Simulation summary

Q: What does transition-state theory on r2SCAN+rVV10 give for the etch step (*O)Si(OH)3 + H2O(g) → *OH + Si(OH)4(g) (H2O breaking the last Si-O back bond; once the site has reacted with 2 H2O) on α-quartz SiO₂ (101̄0) slab, vicinal silanol coverage 7.6 nm⁻² (cell area 1.31 nm²) (remark: this method missed its lab check on barriers; the products lie above the transition state)?
A: The log10 of the rate of crossing the barrier in s⁻¹ (from the gas at 1 Torr, per free site, 250 °C) is -3.9, the log10 of the rate of crossing the barrier in s⁻¹ (from the gas at 1 Torr, per free site, 600 °C) is -1.4, the log10 of the rate constant of crossing the barrier in s⁻¹ (from the adsorbed state, 25 °C) is -9.7, the log10 of the rate constant of crossing the barrier in s⁻¹ (from the adsorbed state, 250 °C) is 0.2 and the log10 of the rate constant of crossing the barrier in s⁻¹ (from the adsorbed state, 600 °C) is 5.5.

Q: What does transition-state theory on rev-vdW-DF2//r2SCAN+rVV10 give for the reaction Si3H8(g) → Si3H7* + H* (dissociative adsorption) at the two atoms of one dimer (bare Ge and bare Ge) on bare germanium (001) wafer surface, 2×1 reconstructed (2.56 nm² supercell) (remark: r2SCAN+rVV10 missed its lab check on barriers)?
A: The log10 of the rate of crossing the barrier in s⁻¹ (from the gas at 1 Torr, per free site, 300 °C) is 0.4, the log10 of the rate of crossing the barrier in s⁻¹ (from the gas at 1 Torr, per free site, 400 °C) is 0.3, the log10 of the rate of crossing the barrier in s⁻¹ (from the gas at 1 Torr, per free site, 500 °C) is 0.3, the log10 of the rate constant of crossing the barrier in s⁻¹ (from the adsorbed state, 300 °C) is 7.6, the log10 of the rate constant of crossing the barrier in s⁻¹ (from the adsorbed state, 400 °C) is 8.3 and the log10 of the rate constant of crossing the barrier in s⁻¹ (from the adsorbed state, 500 °C) is 8.8.

Task: estimate the transition-state theory on rev-vdW-DF2//r2SCAN+rVV10 result for the reaction Si2H6(g) → SiH3* + SiH3* (dissociative adsorption; SiH3 goes to the Sb atom and SiH3 to the Ga atom) at two bonded surface atoms (bare Ga and bare Sb) on clean GaSb(110) (1.58 nm² cell) (remark: r2SCAN+rVV10 missed its lab check on barriers).
Answer: log10 of the rate of crossing the barrier in s⁻¹ (from the gas at 1 Torr, per free site, 400 °C) -6.2, log10 of the rate of crossing the barrier in s⁻¹ (from the gas at 1 Torr, per free site, 550 °C) -4.7, log10 of the rate of crossing the barrier in s⁻¹ (from the gas at 1 Torr, per free site, 700 °C) -3.6, log10 of the rate constant of crossing the barrier in s⁻¹ (from the adsorbed state, 400 °C) 1.3, log10 of the rate constant of crossing the barrier in s⁻¹ (from the adsorbed state, 550 °C) 3.3 and log10 of the rate constant of crossing the barrier in s⁻¹ (from the adsorbed state, 700 °C) 4.7

Q: What does transition-state theory on rev-vdW-DF2//r2SCAN+rVV10 give for the reaction H2(g) + C2H5* → H* + C2H6(g) (exchange with a surface group; the molecule's H atom bonds to the surface group's C atom, and the rest of the molecule stays on the surface) at a surface In atom on otherwise adsorbate-free InN(112̄0) surface (with an H-terminated N neighbour, 1.40 nm² supercell) (remark: not checked against measurements)?
A: The log10 of the rate of crossing the barrier in s⁻¹ (from the gas at 1 Torr, per free site, 400 °C) is -6.9, the log10 of the rate of crossing the barrier in s⁻¹ (from the gas at 1 Torr, per free site, 550 °C) is -5.0 and the log10 of the rate of crossing the barrier in s⁻¹ (from the gas at 1 Torr, per free site, 700 °C) is -3.7.

Q: What does transition-state theory on r2SCAN+rVV10 give for the etch step Cl2(g) → Cl (on 1 Al) + Cl (on 1 O), with the surface's Al-O formed (Cl2 breaking its Cl-Cl bond) on clean a-Al₂O₃ surface (cell area 1.11 nm²) (remark: not checked against measurements; one patch of a glass that a learned potential made)?
A: The log10 of the rate of crossing the barrier in s⁻¹ (from the gas at 1 Torr, per free site, 250 °C) is 1.9, the log10 of the rate of crossing the barrier in s⁻¹ (from the gas at 1 Torr, per free site, 600 °C) is 2.1, the log10 of the rate constant of crossing the barrier in s⁻¹ (from the adsorbed state, 25 °C) is 1.2, the log10 of the rate constant of crossing the barrier in s⁻¹ (from the adsorbed state, 250 °C) is 6.0 and the log10 of the rate constant of crossing the barrier in s⁻¹ (from the adsorbed state, 600 °C) is 8.5.

Task: estimate the transition-state theory on HSE06-D3(BJ)//r2SCAN+rVV10 result for the etch step Cl2(g) → Cl (on the site's neighbour Si and the site's own Sn) + Cl (on the site's own Sn), with the surface's Si-Sn (the named bond) parted (the first reaction of Cl2 near the Sn-Si back bond of (*Si)2SnCl2; once the site has reacted with 1 Cl2; Sn in place of the reacting Si atom) on Si(100)-(2×1), with one Cl on each dimer atom (1.18 nm² cell) (remark: r2SCAN+rVV10 missed its lab check on barriers; a higher saddle may lie on the way; another bond may react more easily; includes the strain of a crowded layer).
Answer: log10 of the rate of crossing the barrier in s⁻¹ (from the gas at 1 Torr, per free site, 25 °C) -12.0, log10 of the rate of crossing the barrier in s⁻¹ (from the gas at 1 Torr, per free site, 250 °C) -5.8, log10 of the rate of crossing the barrier in s⁻¹ (from the gas at 1 Torr, per free site, 600 °C) -2.4, log10 of the rate constant of crossing the barrier in s⁻¹ (from the adsorbed state, 25 °C) -5.8 and log10 of the rate constant of crossing the barrier in s⁻¹ (from the adsorbed state, 250 °C) 1.8

Task: estimate the transition-state theory on r2SCAN+rVV10 result for the etch step *NH + HCl(g) → Cl (on 1 Al) + *NH-H (HCl splitting its H-Cl bond) on AlN(101̄0) with all outermost Al and N atoms singly capped by F and H respectively (cell area 0.93 nm²) (remark: not checked against measurements).
Answer: log10 of the rate of crossing the barrier in s⁻¹ (from the gas at 1 Torr, per free site, 25 °C) -28.2, log10 of the rate of crossing the barrier in s⁻¹ (from the gas at 1 Torr, per free site, 250 °C) -15.3, log10 of the rate of crossing the barrier in s⁻¹ (from the gas at 1 Torr, per free site, 600 °C) -8.3, log10 of the rate constant of crossing the barrier in s⁻¹ (from the adsorbed state, 25 °C) -25.6, log10 of the rate constant of crossing the barrier in s⁻¹ (from the adsorbed state, 250 °C) -9.9 and log10 of the rate constant of crossing the barrier in s⁻¹ (from the adsorbed state, 600 °C) -1.6

Q: What does transition-state theory on ωB97M-V//r2SCAN+rVV10 give for the reaction O-Ta(NtBu)(NEt2)2* + H2O → O-Ta(NtBu)(NEt2)(OH)* + HNEt2 (co-reactant's ligand exchange; following O-H* + Ta(NtBu)(NEt2)3 → O-Ta(NtBu)(NEt2)2* + HNEt2; the grafted Ta is bonded to one O of the surface) on amorphous Ta2O5 with 4.7 OH per nm² (1.27 nm² cell) (remark: r2SCAN+rVV10 missed its lab check on barriers; one patch of a glass that a learned potential made; the starting surface has a lower form)?
A: The log10 of the rate of crossing the barrier in s⁻¹ (from the gas at 1 Torr, per free site, 300 °C) is 4.7, the log10 of the rate of crossing the barrier in s⁻¹ (from the gas at 1 Torr, per free site, 400 °C) is 4.3, the log10 of the rate constant of crossing the barrier in s⁻¹ (from the adsorbed state, 100 °C) is 8.8, the log10 of the rate constant of crossing the barrier in s⁻¹ (from the adsorbed state, 200 °C) is 9.7, the log10 of the rate constant of crossing the barrier in s⁻¹ (from the adsorbed state, 300 °C) is 10.3 and the log10 of the rate constant of crossing the barrier in s⁻¹ (from the adsorbed state, 400 °C) is 10.7.

Q: What does transition-state theory on ωB97M-V//r2SCAN+rVV10 give for the reaction AsH3(g) → AsH2* + H* (dissociative adsorption; AsH2 goes to the Ga atom and H to the As atom) at two bonded surface atoms (bare Ga and bare As) on clean GaAs(111)A-(2×2) surface (1.66 nm² supercell) (remark: r2SCAN+rVV10 missed its lab check on barriers)?
A: The log10 of the rate of crossing the barrier in s⁻¹ (from the gas at 1 Torr, per free site, 400 °C) is -4.9, the log10 of the rate of crossing the barrier in s⁻¹ (from the gas at 1 Torr, per free site, 550 °C) is -3.5, the log10 of the rate of crossing the barrier in s⁻¹ (from the gas at 1 Torr, per free site, 700 °C) is -2.5, the log10 of the rate constant of crossing the barrier in s⁻¹ (from the adsorbed state, 400 °C) is 2.4, the log10 of the rate constant of crossing the barrier in s⁻¹ (from the adsorbed state, 550 °C) is 4.1 and the log10 of the rate constant of crossing the barrier in s⁻¹ (from the adsorbed state, 700 °C) is 5.4.

Task: estimate the transition-state theory on RPBE//r2SCAN+rVV10 result for the reaction Si-H* + AlMe3 → Si-AlMe2* + CH4 (ligand exchange on a hydrogen-ended surface) on 4H-SiC(0001) with every top-layer Si capped by one H (cell area 0.98 nm²) (remark: not checked against measurements; on the hexagonally stacked one of this polytype's two terraces).
Answer: log10 of the rate of crossing the barrier in s⁻¹ (from the gas at 1 Torr, per free site, 100 °C) -28.8, log10 of the rate of crossing the barrier in s⁻¹ (from the gas at 1 Torr, per free site, 200 °C) -22.8, log10 of the rate of crossing the barrier in s⁻¹ (from the gas at 1 Torr, per free site, 300 °C) -18.9 and log10 of the rate of crossing the barrier in s⁻¹ (from the gas at 1 Torr, per free site, 400 °C) -16.1

Task: estimate the transition-state theory on rev-vdW-DF2//r2SCAN+rVV10 result for the reaction N-SiBr3* + NH3 → N-SiBr2(NH2)* + HBr (co-reactant's ligand exchange; following N-H* + SiBr4 → N-SiBr3* + HBr; the grafted Si is bonded to one NH of the surface) on β-Si₃N₄(0001) with NH₂ at 6.0 × 10¹⁴ cm⁻² and NH at 6.0 × 10¹⁴ cm⁻² (cell area 1.50 nm²) (remark: r2SCAN+rVV10 missed its lab check on barriers; the products lie above the transition state).
Answer: log10 of the rate of crossing the barrier in s⁻¹ (from the gas at 1 Torr, per free site, 100 °C) -1.1, log10 of the rate of crossing the barrier in s⁻¹ (from the gas at 1 Torr, per free site, 200 °C) -0.4, log10 of the rate of crossing the barrier in s⁻¹ (from the gas at 1 Torr, per free site, 300 °C) 0.1, log10 of the rate of crossing the barrier in s⁻¹ (from the gas at 1 Torr, per free site, 400 °C) 0.5, log10 of the rate constant of crossing the barrier in s⁻¹ (from the adsorbed state, 100 °C) 7.0 and log10 of the rate constant of crossing the barrier in s⁻¹ (from the adsorbed state, 200 °C) 8.5

Task: estimate the transition-state theory on ωB97M-V//r2SCAN+rVV10 result for the etch step *TiF + HF(g) → *TiF-F + H (on 1 O) (HF splitting its H-F bond; once the site has reacted with 1 HF) on clean (110) facet of rutile-structured TiO₂ (1.15 nm² supercell) (remark: not checked against measurements; a higher saddle may lie on the way; sensitive to the slab's thickness).
Answer: log10 of the rate of crossing the barrier in s⁻¹ (from the gas at 1 Torr, per free site, 250 °C) 1.2, log10 of the rate of crossing the barrier in s⁻¹ (from the gas at 1 Torr, per free site, 600 °C) 1.8, log10 of the rate constant of crossing the barrier in s⁻¹ (from the adsorbed state, 25 °C) -2.8, log10 of the rate constant of crossing the barrier in s⁻¹ (from the adsorbed state, 250 °C) 4.1 and log10 of the rate constant of crossing the barrier in s⁻¹ (from the adsorbed state, 600 °C) 7.8